Computed values

1. cubic Co1 Mn1 Se1 (space group F-43m): revPBE magnetization M 1.33 μB per atom